Crystal & Symmetry & Method & Result \\
\hline
AgBF4Cl & P4/nmm, no. 129 & DFT (r2SCAN) & formation energy from the elements -2.13 eV per atom \\
Au3Mg2Y3 & P6_3/mcm, no. 193 & DFT (r2SCAN) & ⟨V_Bader⟩(Y) 18.0 Å^3; ⟨V_Bader⟩(Mg) 7.1 Å^3; ⟨V_Bader⟩(Au) 39.0 Å^3 \\
CuTh2C2 & I4/mmm, no. 139 & DFT (r2SCAN) & computed band-gap energy 0.00 eV \\
C8H13N3O5 & P2_1, no. 4 & r2SCAN+rVV10 shifted to the HSE06 gap & refractive index at 589 nm at 34° to the c axis 1.60; refractive index nb at 589 nm 1.61; refractive index at 589 nm in a direction 17° from the a axis 1.67 \\
LiNaGe2F6 & C2/c, no. 15 & r2SCAN shifted to the HSE06 gap & E_onset (direct absorption, α = 1/μm) 5.35 eV; computed offset of the absorption onset above the band gap 0.29 eV; E_onset (direct absorption, α = 10/μm) 5.46 eV; 589 nm absorption coefficient due to k-conserving transitions 0.00 per μm; theoretical maximum power conversion efficiency of a 0.5 μm thick solar cell from direct absorption 0.0 % \\
FeMn4Ge3 & P-31m, no. 162 & DFT (r2SCAN) & electronic density of states at the Fermi level N(EF) 0.38 per eV per atom \\
monoclinic MnBiO3 & C2/c, no. 15 & r2SCAN+U & effective density of states in the valence band at 300 K 3.6e+19 cm^-3; ΔE to next VB (same spin) 0.49 eV; absolute VBM↑–VBM↓ separation 1.39 eV \\
Pd2ZrP2 & P-3m1, no. 164 & DFT (r2SCAN) & ε′(633 nm) 0.26; imaginary dielectric function ε2(633 nm) 15 \\